Task: estimate the r2SCAN+D3(BJ)-ATM result for As_{N} (site 1 of 3) in N₅S₅Cl [C2/c] (substituted fraction x = 1/20).
Answer: substitutional energy -0.04 eV

Task: estimate the DFT (LDA) result for P substituting for Si (next to 1 Si and 3 Te) in Si2Te2I [P-1] (1 in 12) (remark: doubtful: it includes the strain energy of another functional's geometry).
Answer: substitutional energy 1.12 eV

Q: What does vdW-DF-cx give for a vanadium dopant on a tungsten site in ordered Rb₁.₅Na₀.₅WO₄ [P3̄m1] (substituted fraction x = 1/6) (remark: doubtful: it includes the strain energy of another functional's geometry)?
A: The substitutional energy is 1.34 eV.

Q: What does MACE-MPA-0 (machine-learned potential) give for H substituting for O in HfGeO4 [I41/a] (1 in 16)?
A: The substitutional energy is 3.71 eV.